Simulation summary

## bare AlN(10-10), O atom (bonded to C, and to Al of the surface; one of 2 alike) of intact adsorbed CO2, coverage 1.08 per nm²
r2SCAN on r2SCAN+rVV10 geometries results
ground-state Bader charge of O: -1.31 e
net Bader charge of the core-ionized oxygen atom, core-hole charge included: -0.74 e
screening electrons gained by the adsorbate with the core hole (Bader count, which overstates charge transfer): 0.39
range (max − min) of O 1s shifts over like atoms in the initial-state approximation: 0.12 eV

## amorphous InGaZnO4, O atom (bonded to 2 In and 2 Ga; to 1 In and 2 Ga without the defect; 3.25 Å from the defect) at an O vacancy holding two H (charge +2; as one H on metal and a hydroxyl; the missing O was bonded to 2 Ga and 1 Zn; nearest metals Ga at 1.8 Å, Ga at 1.9 Å, Zn at 2.5 Å, Zn at 3.9 Å and Ga at 3.9 Å)
HSE06 on r2SCAN geometries results
remark: such values missed their lab check; a learned potential made the glass
nuclear quadrupole coupling constant C_Q of ¹⁷O: -2.99 MHz

## the aqueous oxidation of the Ge-Si bond of Ge(SiH3)(OH)2-SiH3 (a cluster model of SiGe) by HO2⁻, 1 further explicit water, etchant at 1 mol/L, multistep oxidation
ωB97M-V/C-PCM//B3LYP-D4 results
remark: this method missed its lab check; with so few waters the separated reactants lie too high, so the etchant seems too reactive; ωB97M-V's barriers for Ge and SiGe are far above those from measured etch rates
Gibbs free energy barrier at 25 °C (largest rise from the reactants or any preceding minimum): 44.2 kJ/mol
lg(k/s⁻¹) per bond from Eyring theory at 25 °C and c(etchant) = 1 mol/L: 5.1

## Ti at the fcc Cu Σ13(510)[001] STGB, boundary loaded with 1.02 solute atoms per nm²
PBEsol results
remark: the same calculation in r2SCAN missed its lab check
minimum segregation energy over all sites, relative to the most stable bulk Cu site (negative if bound): -0.82 eV

## amorphous phase of In-Ga-Zn-O with 3:2:1 cation stoichiometry, O atom (bonded to 3 In and 1 Zn; 2.73 Å from the defect) at an O vacancy (charge 0; the missing O was bonded to 3 In and 1 Ga; nearest metals Ga at 1.4 Å, In at 1.8 Å, In at 2.3 Å, In at 2.9 Å and Ga at 3.7 Å)
LAK on r2SCAN geometries results
remark: such values missed their lab check; a learned potential made the glass; the structure isn't a minimum in HSE06
nuclear quadrupole coupling constant C_Q of ¹⁷O: 3.70 MHz

## 3C-carborundum [No. 216], (O_C + V_C) complex, 3C phase, +1 charge state, spin-1/2 state, near-Cs symmetry
HSE06 results
total spin population on the C atoms: 0.36 electrons
total spin population on the O atoms: -0.01 electrons
total spin population on the Si atoms: 0.65 electrons

## amorphous In-Ga-Zn oxide (In:Ga:Zn = 4:2:3), Ga atom (bonded to 4 O; 3.34 Å from the defect) at an O vacancy holding two H (charge +2; as one H on metal and a hydroxyl; the missing O was bonded to 4 In; nearest metals In at 2.1 Å, In at 2.3 Å, In at 2.6 Å, In at 2.6 Å and In at 3.3 Å)
HSE06 on r2SCAN geometries results
remark: such values missed their lab check; a learned potential made the glass
⁷¹Ga quadrupole coupling constant (C_Q): 20.9 MHz

## polar o-phase (Pca21) ZrO2 (100) film with 2 layers of metal ions and vacuum on both sides, polar along c, each face carrying 2 × 2 F in place of 2 O per 26 Å²
LDA on r2SCAN+rVV10 geometries results
remark: not checked against measurements; rough, as the bare film leaves this phase
reaction energy ΔEr of the pristine film with HF, releasing H2O, per O replaced by 2 F (negative if favourable): -2.176 eV

## (001)Si/HfSiO4 structure, model's 17 O atoms bonded to two Si in the amorphous HfSiO4 in a stack
PBEsol on HSE06 geometries results
remark: atoms' shifts narrowly missed their lab check; one small model of the interface
⟨ΔEB⟩ of O 1s (initial state, zero at the mean line inside the amorphous HfSiO4): 0.22 eV
minimum initial-state ΔBE(O 1s) vs. mean line in the a-HfSiO4 interior: -0.39 eV
maximum initial-state O 1s core-level shift relative to the mean line inside the amorphous HfSiO4: 0.71 eV

## reaction cyclo[CCCHCHCH]* → CHCHCCCH* on Co/Si-terminated CoSi(100) precovered with 16.2 Si per nm², 1.17 nm² surface supercell
harmonic transition-state theory on optB88-vdW//rev-vdW-DF2 results
remark: the same calculation in rev-vdW-DF2 missed its lab check on clean surfaces' barriers; the surface itself rearranges; the layer rearranges into a lower form than its reference; an adsorbed state may be short-lived; the barrier may be far too high, as the path may not begin at the reactant's lowest pose; the layer is metastable
lg(k_rev/s⁻¹) at 300 °C: -3.0

## two-atom system of uncharged Rb and Bi in free space, ΔE = E_pair − ΣE_atom, lowest electronic state identified
scalar-relativistic CCSD(T) results
remark: not checked against measurements
interaction potential at an internuclear distance of 0.45 Å: 5078.3 eV
interaction potential at an internuclear distance of 0.5 Å: 3631.9 eV
interaction potential at an internuclear distance of 0.6 Å: 1999.3 eV
interaction potential at an internuclear distance of 0.7 Å: 1184.8 eV
interaction potential at an internuclear distance of 0.8 Å: 724.3 eV
interaction potential at an internuclear distance of 0.9 Å: 452.1 eV

## MoOCl4 adsorbed on Mo(110) with a precoverage of 10.7 NH nm⁻², 1.12 nm² surface supercell
r2SCAN+rVV10//rev-vdW-DF2 results
remark: the same calculation in rev-vdW-DF2 missed its lab check on clean surfaces; the layer rearranges into a higher form than its reference, and a lower one may exist; an adsorbed state may be short-lived; it may split as it lands
weakening of adsorption relative to the clean surface (positive if weaker): 2.75 eV

## otherwise H-passivated Si(110) surface, reaction Si3H8(g) → SiH(SiH3)2* + H* (dissociative adsorption) at two bonded surface atoms (bare Si and bare Si), surface cell area 1.25 nm²
HSE06-D3(BJ)//r2SCAN+rVV10 with a ωB97M-V cluster correction results
remark: not checked against measurements
E_ads of the unreacted molecule (negative = bound): -0.73 eV
reaction energy ΔE, separated reactants → product: -2.65 eV

## β-gallia, (C_O + Ge_Ga) complex, +1 charge state, on the oxygen site coordinated by 3 Ga at 1.84 to 1.94 Å and the gallium site coordinated by 4 O at 1.84 to 1.87 Å
r2SCAN results
Bader effective charge of an individual Ga atom at a distance of 3.8 Å from the defect center: 1.89 e
Bader effective charge of an individual Ga atom at a distance of 3.9 Å from the defect center: 1.92 e
Bader effective charge of an individual O atom at a distance of 4.1 Å from the defect center: -1.29 e

## O-deficient site (V_O) with 2 H added, close to the a-HfO2/a-InGaZn4O7 interface, 1.0 Å deep in a-HfO2, measured from interface 1
TASK results
remark: one site in one model; one charge is only metastable; a nearby site is lower; a lower state of another sort isn't counted; the same calculation in HSE06 missed its lab check
Fermi level above the amorphous InGaZn4O7 VBM at which charge states +2 and +1 have equal formation energy: 3.96 eV

## the reaction Si2H6* → SiH3SiH2* + H* on Si-terminated ZrSi2(021) (axes c < a < b)
harmonic transition-state theory on optB88-vdW//rev-vdW-DF2 results
remark: the same calculation in rev-vdW-DF2 missed its lab check on barriers; a pose with a barely broken bond is lower
log10 k_fwd (s⁻¹) at 200 °C: 11.3
log10 k_fwd (s⁻¹) at 300 °C: 11.5
log10 k_fwd (s⁻¹) at 400 °C: 11.6

## SiBCN glass (H atomic fraction 8%, model stoichiometry Si28B24N54C8H10), one Ar atom, lowest-energy interstitial site of one cell, centre 2.98 Å from the nearest pristine host atom, shortest contact with the host Ar···H 2.99 Å, static configuration
r2SCAN+rVV10 results
remark: the glass is a bond-switching model
argon partial charge from Bader analysis: -0.02 e
displacement of the most displaced atom of the amorphous host: 0.04 Å
glass strain energy: 0.00 eV

## Ti2GeC MAX phase
r2SCAN + Boltzmann transport with electron-phonon scattering results
remark: this method missed its lab check on Hall coefficients for a constant mean free path
ordinary low-field Hall coefficient RH for B ∥ a at 295 K (negative for electrons): -1.71 ×10⁻¹⁰ m³/C
ordinary weak-field Hall coefficient at 295 K with the field along the c axis (negative for electron-like carriers): 0.131 ×10⁻¹⁰ m³/C
orientationally averaged weak-field ordinary Hall coefficient at 295 K: -1.10 ×10⁻¹⁰ m³/C
μ_Hall (295 K, e-ph scattering only, from direction-averaged quantities): 5.9 cm2/V·s

## Cu-Al compound CuAl [No. 12], Ti_Al, Al site, Wyckoff position 4i, nearest neighbor Cu at 2.43 Å, β = 125°
RPBE results
remark: not checked against measurements
formation energy above that of the most favorable Ti site, at the Cu-rich extreme where the formation energy of a native defect falls to zero: 0.00 eV
formation energy above that of the most favorable Ti site, at the Al-rich extreme where the formation energy of a native defect falls to zero: 0.52 eV
relative formation energy of Ti (most stable site = 0) at chemical potentials midway between the two limits: 0.13 eV

## aqueous reaction HF + H16Ge10O2 (SMILES [OH][Ge]1([OH])[GeH]2[GeH2][GeH]3[GeH2][GeH]([GeH2]2)[GeH2][GeH]1[GeH2]3) → H17FGe10O2 (SMILES [OH][Ge]([OH])([F])[GeH]1[GeH2][GeH]2[GeH2][GeH2][GeH2][GeH]([GeH2]2)[GeH2]1), 1 M undissociated species in pure water, implicit solvent only
PBE0-D3(BJ)/SMD//B3LYP-D4 results
remark: checked against only a few measurements; the continuum hydrates HF too weakly
change in Gibbs energy on reaction at 25 °C: -0.1 kJ/mol

## two-atom system of uncharged Rb and Sb in free space, ΔE = E_pair − ΣE_atom, lowest electronic state identified
scalar-relativistic MP2 results
remark: not checked against measurements
interaction potential at an internuclear distance of 0.9 Å: 363.6 eV
interaction potential at an internuclear distance of 1 Å: 236.0 eV
interaction potential at an internuclear distance of 1.1 Å: 158.6 eV
interaction potential at an internuclear distance of 1.2 Å: 108.9 eV
interaction potential at an internuclear distance of 1.3 Å: 75.56 eV
interaction potential at an internuclear distance of 1.4 Å: 52.58 eV

## amorphous phase of In-Ga-Zn-O with 1:2:1 cation stoichiometry, In atom (bonded to 6 O; 3.66 Å from the defect) at an O vacancy (charge 0; the missing O was bonded to 1 Ga and 3 Zn; nearest metals Zn at 1.5 Å, Zn at 1.6 Å, Zn at 1.6 Å, Ga at 2.7 Å and In at 3.5 Å)
HSE06 on r2SCAN geometries results
remark: such values missed their lab check, which had only other elements; a learned potential made the glass
¹¹⁵In nuclear quadrupole coupling constant (C_Q): -214 MHz

## the reaction Ta(C2H4)(CH3)3Cl* → Ta(CH3)3Cl* + C2H4* on Al-terminated Al3Ta(110)
RPBE//rev-vdW-DF2 results
remark: a lower path, on which other bonds change too, may exist
activation energy (Ea) relative to the adsorbed reactant state: 1.25 eV

## Cl-covered Si(001)-2×1, neutral N atom on Si's site, 2.36 nm² cell
HSE06-D3(BJ)//r2SCAN+rVV10 results
remark: r2SCAN+rVV10 missed its lab check; includes a rearrangement of the surface; the dopant has lost some of that site's bonds
E_seg(9→1), top layer, negative = favourable: -0.70 eV
segregation energy from layer 9 to layer 2, negative if favorable: -0.90 eV

## bare TiN(100), dichlorobis(cyclopentadienyl)hafnium adsorbed, 1.16 nm² cell
rev-vdW-DF2//r2SCAN+rVV10 results
remark: not checked against measurements
adsorption energy for molecular (undissociated) adsorption, negative if favorable: -1.02 eV

## β-Si3N4(0001) with 6.0 NH2 and 6.0 NH per nm², band of the wag of NH2 bonded to Hf and Si (the lower in wavenumber of 2 such; one mode per cell) at the reacting site after the step N-HfCl3* + NH3 → N-HfCl2(NH2)* + HCl (earlier: HfCl4 binds at N-H and loses Cl as HCl), 1.5 nm² cell
r2SCAN+rVV10 results
remark: such values missed their lab check in r2SCAN+rVV10; the product may have lower forms
ω_harm: 861 cm-1

## La-doped polar orthorhombic (Pca2_1) ZrO2 with La on 6.25% of cation sites, compensating vacancies on 1.56% and uncompensated vacancies on 3.12% of the O sites, zero pressure, one Zr30La2O61 SQS
r2SCAN results
remark: not checked against measurements
unit-cell edge length a: 5.302 Å
lattice constant b: 5.098 Å
c-axis lattice constant: 5.131 Å

## a-Al2O3 slab with 7.2 surface OH per nm², MoO2Cl2 adsorbed on a full inhibitor layer of trichloro(propyl)silane (bound by Si(nPr)Cl3 + H* → SiC3H7Cl2* + HCl; 2.7 per nm²), 1.11 nm² surface unit cell
r2SCAN+rVV10 results
remark: not checked against measurements; one patch of a glass that a learned potential made; the slab has a lower form
adsorption energy for molecular (undissociated) adsorption, negative if favorable: -0.74 eV

## NH2NH adsorbed on Ru(0001) precovered with 0.6 cymene per nm², 1.59 nm² cell, cymene: p-cymene
rev-vdW-DF2 results
remark: this method missed its lab check on clean surfaces
formation energy w.r.t. NH3(g) + H2(g): 0.21 eV

## vacancy of Pb paired with a vacancy of O at the head-to-tail 90° domain wall on (101) in tetragonal PbTiO3, charge 0, defect at (0, 0, 0) and (-0.5, 0, -0.5) of the non-polar parent's cell, one defect per 89 Å² of wall
r2SCAN+rVV10 results
remark: not checked against measurements
binding energy of the defect to the domain wall, positive for attraction: 0.239 eV
absolute value of the defect energy difference between the two domains: 0.001 eV

## second intermediate in the aqueous cleavage of the Si-O bond of Si(OH)3-OB(OH)3⁻ (a cluster model of borosilicate glass) by F⁻, 3 further explicit waters, etchant at 1 mol/L, associative path; at this point: adduct
ωB97M-V/SMD//B3LYP-D4 results
remark: continuum solvation is poor at so high a charge
Wiberg bond order between the central Si and the leaving O: 0.41
q_IAO(central Si): 1.91 e
charge of the departing O atom in the intrinsic atomic orbital basis: -0.78 e
Si–F Wiberg index for the newly created bond: 0.49

## gas-phase ion-pair formation e⁻ + VCl3(NMe2) → VCl2(NMe2)⁺ + Cl⁻ + e⁻
B2GP-PLYP-D3(BJ)//ωB97X-D3(BJ) results
remark: not checked against measurements; spin-contaminated
thermochemical threshold at 0 K: 7.67 eV